Simulation summary

1. monoclinic C12F8N4O2 (C2/m, #12): MGGAC (remark: doubtful) effective mass of electrons 5.01 m0
2. monoclinic C14H8Se2 (P21/c, #14), +1% biaxial strain in the (100) plane: r2SCAN+D3(BJ) effective mass of electrons 2.19 m0
3. orthorhombic LuInS3 (Cmc21, #36): r²SCAN effective mass of electrons 0.42 m0
4. hexagonal Te2Se (P63mc, #186), +3% uniaxial strain along [0001], other dimensions held: r2SCAN+D3(BJ) effective mass of electrons 0.13 m0
5. orthorhombic KCNS: DFT-LDA effective mass of electrons 0.79 m0
6. rhombohedral Ba2BiTaO6, -1.6% uniaxial strain along [11-20]: r²SCAN (remark: doubtful: the cells may differ in a second way, such as a distortion that only some of them made, so their differences needn't come from the stated change) effective mass of electrons 0.48 m0
7. Li4OBr2 (I4/mmm): AM05 effective mass of electrons 0.41 m0
8. triclinic NaZn2AlSe4 (P1, #1): GGA-PBEsol effective mass of electrons 0.14 m0
9. rhombohedral Sb2Se2S (R3m, #160): HSE effective mass of electrons 0.21 m0
10. Al2TeO6 (P-31m), +1.5% biaxial strain in the (11-20) plane: DFT-LDA effective mass of electrons 0.31 m0
11. CaF2 (Fm-3m), +1% uniaxial strain along [111]: r²SCAN effective mass of electrons 0.56 m0
12. monoclinic B4NP2As (Pm, #6): r²SCAN (remark: doubtful) effective mass of electrons 0.50 m0
13. monoclinic ScWN3 (C2/m, #12): GGA-PBEsol (remark: doubtful: the gap is so narrow that the bands may be inverted) effective mass of electrons 0.41 m0
14. tetragonal Be2CuInTe4 (I-42m, #121): TASK effective mass of electrons 0.34 m0
15. rhombohedral CsLaS2 (R-3m, #166), -0.8% biaxial strain in the (11-20) plane: GGA-PBEsol (remark: doubtful) effective mass of electrons 0.55 m0
16. monoclinic Cd2LuSbO6 (C2/m, #12), on the lattice of Ca2LuSbO6: AM05 effective mass of electrons 0.22 m0
17. 33R-carborundum, -2.4% biaxial strain in the (10-10) plane: r²SCAN effective mass of electrons 0.46 m0 [experiment: unstrained SiC (alpha, wurtzite, P63mc): electron mass = 0.6 m_e (300 K)]
18. rhombohedral Cs3MoO3H3 (R3, #146), +1% uniaxial strain along [1-100]: GGA-PBEsol effective mass of electrons 1.08 m0
19. InGa2TeSe2, nanosheet, +3% uniaxial strain in its plane, at right angles to a shortest lattice vector, other dimensions held: GGA-PBEsol effective mass of electrons 0.15 m0
20. P4SO6 (P21/c), at 3 GPa: PBEsol+D3(BJ) effective mass of electrons 1.20 m0
21. triclinic C11H15AuCl2N2O2 (P1, #1): HSE06+D3(BJ) (remark: doubtful) effective mass of electrons 4.07 m0
22. monoclinic C28H16N2 (C2/c, #15): r2SCAN+D3(BJ) (remark: doubtful) effective mass of electrons 4.12 m0
23. SnGeS2Se2 (Cm), -1% biaxial strain in the (100) plane: r2SCAN+D3(BJ) (remark: doubtful) effective mass of electrons 0.41 m0
24. monoclinic Ag2ZnSiSSe3 (Cm, #8), -1.2% biaxial strain in the (001) plane: r²SCAN effective mass of electrons 0.16 m0
25. tetragonal SrHfPb2O6 (P4mm, #99): r²SCAN effective mass of electrons 0.25 m0
26. triclinic C4Br4S3 (P-1, #2): rVV10 (remark: doubtful) effective mass of electrons 1.45 m0
27. C18H12N4 (P-1), +1.5% biaxial strain in the (001) plane: vdW-DF2 effective mass of electrons 1.80 m0
28. trigonal Sn2Mg2SeTe3 (P3m1, #156): vdW-DF-C09 (remark: doubtful: the gap is so narrow that the bands may be inverted) effective mass of electrons 0.41 m0
29. orthorhombic SnPb2TeO4Br2 (Amm2, #38), +1.2% biaxial strain in the (100) plane: r2SCAN+SOC effective mass of electrons 0.36 m0
30. C10H8N2S2 (P21/c), at 1 GPa: rVV10 effective mass of electrons 1.38 m0
31. tetragonal CaTiPb2O6 (P4mm, #99), +1.5% biaxial strain in the (001) plane: GLLB-SC effective mass of electrons 0.38 m0
32. rhombohedral Cd4ZnSeTe4 (R3m, #160): r²SCAN effective mass of electrons 0.10 m0